Computed values

Compound  Case  Theory  Remark  Result
near-interface Ge dangling bond with three Ge back-bonds at GeO₂/Ge(001)  1.4 Å on the germanium side of interface no. 2  HSE06  one site in one model; this method missed its lab check  isotropic Ge-73 hyperfine coupling of the atom with the most spin (charge state 0) -212.4 MHz
interstitial H near the strained-Si₀.₇₅Ge₀.₂₅/Si(001) interface (pseudomorphic)  1.3 Å into the Si₀.₇₅Ge₀.₂₅ from interface 1, 2 Si neighbours at charge +1, 1 Si at charge -1  HSE06  one site in one model; this method missed its lab check  isotropic Ge-73 hyperfine coupling of the atom with the most spin (charge state 0) -37.6 MHz
Ge_Ga with added H near the a-Al₂O₃/a-InGa₃Zn₂O₈ interface  z = 2.1 Å into amorphous InGa₃Zn₂O₈, with z = 0 at interface 1  HSE06  one site in one model; this method missed its lab check  isotropic Ge-73 hyperfine coupling of the atom with the most spin (charge state +1) -564.7 MHz